Simulation summary

At the PBEsol+DMFT level, Rh₂MnS₄ [No. 141] shows a largest persistent d-electron local moment in the paramagnet of 4.684 μ_B and a largest unscreened (instantaneous) d-shell local moment of 4.721 μ_B.